Simulation summary

Nd2GeSe (P4/mmm, tetragonal)
functional: anisotropic Eliashberg theory in r2SCAN
superconducting transition temperature from anisotropic Eliashberg theory with the r2SCAN functional: 0.0 K